Calculated properties

With DFT (r2SCAN), we obtain for Co2EuKO6 (P4/mmm) a magnetic moment of 0.08 μB per atom.